| crystal | symmetry | functional | result | lab value |
|---|---|---|---|---|
| IrCoNi2Si4 | Pm | MACE-MPA-0 (machine-learned potential) | shear modulus (Hill average) 79.51 GPa; Young's modulus (Hill average) 206.7 GPa | - |
| C | Fd-3m | rVV10 | shear modulus (Hill average) 511.2 GPa; Young's modulus (Hill average) 1093 GPa; energy relative to the R-3m (form 1) structure 150.6 meV/atom; Poisson's ratio (Hill average) 0.069; Vickers hardness (empirical estimate) 77.19 GPa | shear modulus 534.3 GPa (diamond, Brillouin scattering), Young's modulus 1140 GPa (diamond, approximate), Poisson's ratio 0.07 (diamond, 298 K), Knoop hardness 7000 kgf/mm² (diamond, 298 K) |
| Al₃AsP₂ | Cc | PET-OMat-S (machine-learned potential) | shear modulus (Hill average) 44.13 GPa; Young's modulus (Hill average) 111.2 GPa; highest zone-centre vibration of the computed cell 421.8 cm⁻¹; energy relative to the Imm2 order -0.448 meV/atom | - |
| Co₃Ge₂Hf₃Si | P-6 | MACE-MPA-0 (machine-learned potential) | shear modulus (Hill average) 86.36 GPa; Young's modulus (Hill average) 222.4 GPa; elastic constant C11 258.1 GPa; elastic constant C12 111.9 GPa; elastic constant C13 142.8 GPa; elastic constant C33 261.7 GPa | - |